DFT results

Calculations on the (11-20) surface of KBiS2 (R-3m) (8.3 Å film) with HSE06@PBE yield an ionization energy of 4.86 eV.

With DFT-PBEsol, we obtain for the beta-AlGaO₃ (100) surface (d_slab = 5.8 Å) an ionization energy of 6.86 eV.

Calculations on a 2D sheet of Ge₂Sb₂Se₅ (P-3m1) (1 layer thick) with DFT (LDA) yield an ionization energy of 5.53 eV.

With LAK, we obtain for the (0001) surface of Ag3AuS2 (R32) (5.5 Å film) an ionization energy of 5.34 eV.

With DFT-PBEsol, we obtain for the MgSiN₂ (11-20) surface (R3m) (d_slab = 9.2 Å) an ionization energy of 4.75 eV.

Calculations on the (11-20) surface of GaInAsSb (R3m) (8.8 Å film) with DFT-PBE yield an ionization energy of 4.73 eV.

With rev-vdW-DF2, we obtain for a 2D sheet of r-BN (3 monolayers) (remark: doubtful) an ionization energy of 5.77 eV.

Calculations on the HfSiO₄ (010) surface (Cmmm) (d_slab = 13.1 Å) with DFT-PBE yield an ionization energy of 7.17 eV.